Simulation summary

| compound | system | functional | remark | mixing enthalpy ΔH_mix with respect to Sn2NBr and Ge2NBr in the same 2D structure [meV per atom] |
|---|---|---|---|---|
| Sn3GeN2Br2 | freestanding sheet | SCAN | doubtful: it includes the strain energy of another functional's geometry | 5.084 |